DFT results

PBE predicts that GeMg₂O₄Zn (R3m) has an average volume per atom of 10.7 Å3/atom.
Experimentally, unstrained C (diamond, Fd-3m) has a smallest direct gap of 7.12 eV (natural diamond, onset of direct absorption, optical absorption). PBE predicts that diamond (C) (+1.5% biaxial strain in the (111) plane, other dimensions held) has a computed E_g^dir of 5.344 eV.
rev-vdW-DF2 gives I₃S₂SbSn₂ (Cmcm) (+2% biaxial strain in the (010) plane) a strain energy of 4.859 meV per atom and a ⟨σ_∥⟩ (tension positive) of 1.280 GPa.
PBE+D3(BJ) gives HfSe₁₀Ti₄ (P3̄m1) (at 4.5 GPa) a volume strain ε_V of -7.919 %.
LDA predicts that SnTe₂ (Fd3̄m) (+3% biaxial strain in the (001) plane) (remark: doubtful) has a strain energy of 4.806 meV per atom.
MACE-MPA-0 (machine-learned potential) predicts that Ca₂LiO₆Re (Fm3̄m) has a Voigt–Reuss–Hill shear modulus of 43.27 GPa, a polycrystalline Young's modulus (Hill) of 113.8 GPa, an elastic tensor component C11 of 154.9 GPa, an elastic tensor component C12 of 76.53 GPa, an elastic tensor component C44 of 46.21 GPa and a VRH Poisson's ratio of 0.315.
PET-MAD-S 1.6 (machine-learned potential) predicts that CaHgLa₄Se₈ (I4̄) has an average volume per atom of 26.7 Å3/atom.
In the lab, O2Ti (phase not stated) shows a refractive index of 2.9 (at 488 nm, 298 K). In the lab, O2Ti (rutile, P42/mnm) shows an electronic permittivity of 7. PBEsol predicts that O₂Ti-II (Pbcn) has a softest optical mode frequency at q = 0 (negative if unstable) of 147.1 cm^-1, an average high-frequency dielectric constant of 7.510 and a long-wavelength index of refraction (isotropic average) of 2.740.